the study of adsorption in HSE06+D4 (starting from r2SCAN's structures) predicts that scheelite WSrO<sub>4</sub> (0 0 1) has a CO adsorption energy (HSE06+D4) of -0.35 eV, a H<sub>2</sub>O adsorption energy (HSE06+D4) of -0.83 eV and a HSE06-D4 relative adsorption energy ΔΔE_ads(CO − H<sub>2</sub>O) of 0.47 eV. the study of adsorption in HSE06+D4 (starting from r2SCAN's structures) gives Cd<sub>3</sub>Rh<sub>2</sub>Y<sub>3</sub> (10-10) (#189) a CO adsorption energy (HSE06+D4) of -1.73 eV. the study of adsorption in HSE06+D4 (starting from r2SCAN's structures) gives SnCdAg<sub>2</sub>Te<sub>4</sub> (0 0 1) (#121) a CO adsorption energy (HSE06+D4) of -0.16 eV. the study of adsorption in HSE06+D4 (starting from r2SCAN's structures) predicts that the (010) surface of Ag2CdSiSeS3 (Cm) has a CO adsorption energy (HSE06+D4) of -0.46 eV. the study of adsorption in HSE06+D4 (starting from r2SCAN+rVV10's structures) predicts that BeZn<sub>3</sub>Te<sub>4</sub> (1 0 0) (#215) has a CO adsorption energy (HSE06+D4) of -0.28 eV. the study of adsorption in HSE06+D4 (starting from r2SCAN+rVV10's structures) gives the (214) surface of Cs4AuCl3 (P4/mmm) (slab: large) a CO adsorption energy (HSE06+D4) of -0.22 eV. the study of adsorption in HSE06+D4 (starting from r2SCAN's structures) predicts that the (001) surface of LiCuO (I4/mmm) has a CO adsorption energy (HSE06+D4) of -0.38 eV. the study of adsorption in HSE06+D4 (starting from r2SCAN's structures) predicts that Pd<sub>2</sub>Y<sub>6</sub>C (0 1 1) (#14) has a CO adsorption energy (HSE06+D4) of -2.84 eV. the study of adsorption in HSE06+D4 (starting from r2SCAN's structures) gives GaPt<sub>5</sub>Sc<sub>2</sub> (0 4 1) (#55) a CO adsorption energy (HSE06+D4) of -1.67 eV. the study of adsorption in HSE06+D4 (starting from r2SCAN+rVV10's structures) predicts that Sb<sub>2</sub>Se<sub>2</sub>S (0001) (#166) has a CO adsorption energy (HSE06+D4) of -0.11 eV. the study of adsorption in HSE06+D4 (starting from r2SCAN+rVV10's structures) gives AlSiS (0001) (#166) a CO adsorption energy (HSE06+D4) of -0.10 eV. the study of adsorption in HSE06+D4 (starting from r2SCAN+rVV10's structures) gives Sn<sub>3</sub>Se<sub>4</sub> (0001) (#166) a CO adsorption energy (HSE06+D4) of -0.11 eV. the study of adsorption in HSE06+D4 (starting from r2SCAN's structures) predicts that kesterite SnZnAg<sub>2</sub>Te<sub>4</sub> (1 0 0) has a CO adsorption energy (HSE06+D4) of -0.48 eV. the study of adsorption in HSE06+D4 (starting from r2SCAN's structures) predicts that the (110) surface of SrAcCrO4 (I4mm) has a CO adsorption energy (HSE06+D4) of -0.91 eV. the study of adsorption in HSE06+D4 (starting from r2SCAN+rVV10's structures) gives ordered Hg<sub>0.8</sub>Cd<sub>0.2</sub>Te<sub>0.2</sub>Se<sub>0.8</sub> (0 0 1) (#119) (remark: on one of two sides that nearly tie) a CO adsorption energy (HSE06+D4) of -0.18 eV. the study of adsorption in HSE06+D4 (starting from r2SCAN's structures) gives SnCdP<sub>2</sub> chalcopyrite (0 0 1) a CO adsorption energy (HSE06+D4) of -0.32 eV.